Computed values

Within PBEsol on HSE06 geometries, a vacancy of C in 4H-SiC in P63mc (4H polytype, charge -1, spin 1/2, on the quasi-cubic site of C, about Cs symmetry, nucleus: C with 4 Si at 1.87 to 1.95 Å, 3.54 Å from the atom with the most spin, mean of 2 alike) is found to have an isotropic ¹³C hyperfine coupling a of 18.9 MHz, an axial ¹³C hyperfine coupling b (A∥ = a + 2b) of 3.25 MHz and a net spin on the atom (in its Voronoi cell) of 0.032 electrons.